DFT results

r2SCAN+rVV10 predicts that ThOs(CN)6 in P312 has an ε(0) of 6.7.